r2SCAN+rVV10 with HSE06 band edges gives the orthorhombic NbB(010)/monoclinic BiVO4(11-1) interface, coincidence cell 4 (remark: this method failed a lab check: a barrier's change between two metals on one substrate) an electron injection barrier of 0.257 eV and a hole injection barrier of 2.88 eV.
r2SCAN with HSE06 band edges gives Sr/GaAs(100) (remark: this method failed a lab check: a barrier's change between two contacts on one III–V crystal; this method failed a lab check: a barrier's change between two nitrides or other such compounds on Si or Ge) an electron injection barrier of 0.817 eV and a hole injection barrier of 0.409 eV.
r2SCAN with HSE06 band edges gives Eu/InAlAs2(110) (remark: this method failed a lab check: a barrier's change between two contacts on one III–V crystal; this method failed a lab check: a barrier's change between two nitrides or other such compounds on Si or Ge) an electron injection barrier of 0.518 eV and a hole injection barrier of 0.842 eV.
r2SCAN+rVV10 with HSE06 band edges gives the cubic NbC(100)/double perovskite Ca3WO6(10-1) interface (remark: this method failed a lab check: a barrier's change between two metals on one substrate) an electron injection barrier of 0.767 eV and a hole injection barrier of 3.85 eV.
r2SCAN+rVV10 with HSE06 band edges predicts that the orthorhombic Ru4Si3(001)/monoclinic Cu2SnS3(010) interface (remark: this method failed a lab check: a barrier's change between two metals on one substrate) has an electron injection barrier of -0.0502 eV and a hole injection barrier of 0.653 eV.
r2SCAN+rVV10 with HSE06 band edges gives the orthorhombic CuTe(001)/cubic KBr(100) interface (remark: this method failed a lab check: a barrier's change between two metals on one substrate) an electron injection barrier of 3.76 eV and a hole injection barrier of 1.75 eV.
r2SCAN with HSE06 band edges gives ScAs on AlP(110) (remark: this method failed a lab check: a barrier's change between two contacts on one III–V crystal; this method failed a lab check: a barrier's change between two nitrides or other such compounds on Si or Ge) an electron injection barrier of 0.965 eV and a hole injection barrier of 1.29 eV.
r2SCAN with HSE06 band edges gives HfSi/SiGe(100) an electron injection barrier of 0.617 eV and a hole injection barrier of 0.417 eV.
r2SCAN+rVV10 with HSE06 band edges gives P63/mmc Ti2AlN(0001) on Fm-3m BaO(100), fit 2 (remark: this method failed a lab check: a barrier's change between two metals on one substrate) an electron injection barrier of 1.04 eV and a hole injection barrier of 2.19 eV.
r2SCAN+rVV10 with HSE06 band edges gives monolayer MoSi2N4 on Y(10-10) (remark: this method failed a lab check: a barrier's change between two contacts, against spectra) an electron injection barrier of -0.114 eV and a hole injection barrier of 2.49 eV.
r2SCAN with HSE06 band edges gives La/InP(110) (remark: this method failed a lab check: a barrier's change between two contacts on one III–V crystal; this method failed a lab check: a barrier's change between two nitrides or other such compounds on Si or Ge) an electron injection barrier of 0.209 eV and a hole injection barrier of 1.13 eV.
r2SCAN+rVV10 with HSE06 band edges gives the rhombohedral Y2C(10-14)/tetragonal WO3(001) interface (remark: this method failed a lab check: a barrier's change between two metals on one substrate) an electron injection barrier of -0.614 eV and a hole injection barrier of 2.28 eV.
r2SCAN with HSE06 band edges predicts that ZrGe/Ge(111) has an electron injection barrier of 0.163 eV and a hole injection barrier of 0.490 eV.
r2SCAN+rVV10 with HSE06 band edges predicts that the orthorhombic TiSi(110)/cubic CaS(100) interface (remark: this method failed a lab check: a barrier's change between two metals on one substrate) has an electron injection barrier of 1.17 eV and a hole injection barrier of 2.23 eV.
r2SCAN+rVV10 with HSE06 band edges gives Fd-3m PrMg2(110) on Pca21 ZrO2(110) (remark: this method failed a lab check: a barrier's change between two metals on one substrate; 4f levels left out) an electron injection barrier of 1.01 eV and a hole injection barrier of 4.49 eV.
r2SCAN+rVV10 with HSE06 band edges predicts that the rutile IrO2(101)/rhombohedral LaAlO3(10-11) interface, coincidence cell 3 (remark: this method failed a lab check: a barrier's change between two metals on one substrate) has an electron injection barrier of 1.36 eV and a hole injection barrier of 3.88 eV.
r2SCAN with HSE06 band edges predicts that YAs/Ga2AsP(110) (remark: this method failed a lab check: a barrier's change between two contacts on one III–V crystal; this method failed a lab check: a barrier's change between two nitrides or other such compounds on Si or Ge) has an electron injection barrier of 1.17 eV and a hole injection barrier of 0.639 eV.
r2SCAN+rVV10 with HSE06 band edges predicts that the fcc Au(111)/rhombohedral B6As(0001) interface (remark: this method failed a lab check: a barrier's change between two metals on one substrate) has an electron injection barrier of 1.68 eV and a hole injection barrier of 1.71 eV.
r2SCAN+rVV10 with HSE06 band edges gives In2O3(01−12) (corundum structure) with a Pd(001) overlayer an electron injection barrier of 0.340 eV.
r2SCAN+rVV10 with HSE06 band edges gives the tetragonal CrO2(100)/cubic CaSe(100) interface (remark: this method failed a lab check: a barrier's change between two metals on one substrate) an electron injection barrier of 2.67 eV and a hole injection barrier of 0.180 eV.
r2SCAN+rVV10 with HSE06 band edges predicts that the Al(111)/ZrSe3 monolayer junction (remark: the sheet didn't stay whole; this method failed a lab check: a barrier's change between two contacts, against spectra) has an electron injection barrier of 0.220 eV and a hole injection barrier of 1.00 eV.
r2SCAN+rVV10 with HSE06 band edges predicts that the fcc Pt(100)/orthorhombic Ta3N5(023) interface (remark: this method failed a lab check: a barrier's change between two metals on one substrate) has an electron injection barrier of 0.746 eV and a hole injection barrier of 1.49 eV.
r2SCAN+rVV10 with HSE06 band edges gives the orthorhombic Ni2Ge(101)/tetragonal AgInSe2(110) interface (remark: this method failed a lab check: a barrier's change between two metals on one substrate) an electron injection barrier of -0.239 eV and a hole injection barrier of 1.12 eV.
r2SCAN+rVV10 with HSE06 band edges gives P21/c MoO2(10-1) on Cmce BaSiN2(010) (remark: this method failed a lab check: a barrier's change between two metals on one substrate) an electron injection barrier of 3.72 eV and a hole injection barrier of 0.420 eV.